Computed values

Ti2MoWAg6Al6 in Fmmm by DFT-PBEsol → near-Fermi-level density of states (DOS, window half-width ≈ 0.4 eV) 0.702 states/eV per atom, arithmetic mean of the Voigt and Reuss shear moduli 34.37 GPa, Young's modulus E in the Hill approximation 94.79 GPa, ω_max(Γ) of the simulation cell 304.2 cm-1, mixing enthalpy with respect to Pmmm TiMoAg3Al3 and Pmmm TiWAg3Al3 -0.470 meV per atom, ν_VRH 0.379
hexagonal Ge3 Y5 in P63/mcm, substitutional potassium impurity at the yttrium site (K_{Y}) (8-fold site), 1 out of 20 by DFT-HSE06 → near-Fermi-level density of states (DOS, window half-width ≈ 0.4 eV) 0.333 states/eV per atom
tetragonal ordered W0.5Mo0.5Ge0.5Si1.5 in P4mm, +0.75% biaxial strain in the (001) plane by WC → near-Fermi-level density of states (DOS, window half-width ≈ 0.4 eV) 0.153 states/eV per atom
TaWMo2Se8 in P-6m2 by DFT (LDA) → near-Fermi-level density of states (DOS, window half-width ≈ 0.4 eV) 0.221 states/eV per atom